bare (0001)-oriented ruthenium surface, surface Ru atom (bonded to 9 Ru, and to Si and Cl of the adsorbate; 0.2 Å above the adsorbate-free surface's top heavy atom; one of 3 alike) beside reacted Si2Cl6 (split into ClSi (on Ru), 3 × Cl (on Ru) and Cl2Si (on Ru)), 0.99 nm⁻² coverage
functional: r2SCAN ΔSCF on r2SCAN+rVV10 geometries
remark: its lab check passed, but had no case like this; other products may be lower
binding energy E$_b$ of the ruthenium 3d5/2 level with respect to the Fermi energy after calibration to one experimental line: 279.72 eV
Ru 3d5/2 chemical shift referenced to the substrate's own Ru 3d5/2 line: -0.28 eV
initial-state contribution to the Ru 3d5/2 core-level shift relative to the substrate peak: -0.25 eV
Ru 3d5/2 XPS shift due to final-state effects, measured from the substrate's own peak: -0.03 eV